DFT results

Cs2CaSiTe4 (I-42m) was studied in r2SCAN+rVV10, where its volume equals 39.3 A^3/atom.